{"formula": "OH/H-terminated Ge(100)-(2×1) (one of each per dimer, all OH on the same side of the dimer row)", "case": "C atom (in C2H5; bonded to 3 H and C) of reacted ZnEt2 (split into C2H6OZn (with OH from the slab, on O) and C2H5 (on Ge)), coverage 0.78 per nm²", "xc": "PBEsol ΔSCF on r2SCAN+rVV10 geometries", "remark": "its lab check passed, but had no case like this; other products may be lower", "C 1s core-level binding energy (CLBE, from the surface's pre-adsorption vacuum level, aligned to one measured peak) [eV]": 289.15}